Simulation summary

Q: What does hybrid DFT (HSE06) give for O vacancy in Nd(IO3)3 (space group P21/c) (site 4e at 0.33 0.59 0.88) (remark: 4f levels left out)?
A: The charge-state transition level (0/2+) referenced to the VBM is 1.72 eV and the charge-state transition level (0/2+) under the CBM is 3.19 eV.